Formula & Case & Method & Distance from the Zn atom to its nearest neighbour, C (charge +4) [Å] & Displacement of the Zn atom from the lattice site (charge +4) [Å] & Distance from the Zn atom to its nearest neighbour, Si (charge +2) [Å] & Displacement of the Zn atom from the lattice site (charge +2) [Å] & Distance from the Zn atom to its nearest neighbour, Si (charge +1) [Å] & Displacement of the Zn atom from the lattice site (charge +1) [Å] \\
\hline
3C-SiC & Zn$_{C}$ center & HSE06 hybrid DFT & 2.13 & 1.31 & 2.21 & 0.16 & 2.21 & 0.01 \\